{"compound": "Li6NBr3", "space_group": "I4/m", "system": "started as Cm", "method": "DFT-LDA", "total-energy difference E − E_I4/m [meV atom⁻¹]": 0.000}
{"compound": "cubic perovskite TiPbO3", "system": "relaxed from Pmmm", "method": "DFT (PBE)", "total-energy difference E − E_I4/m [meV atom⁻¹]": 42.08}